DFT results

Formula & Symmetry & System & Theory & Remark & Total spin population on the Al atoms [electrons] & Total spin population on the O atoms [electrons] & Total spin population on the Sb atoms [electrons] \\
\hline
α-Al2O3 & R-3c & Sb on Al's site, charge +1, spin 1/2, about C3 symmetry & HSE06 & this charge is never the stable one & 0.00 & 0.66 & 0.34 \\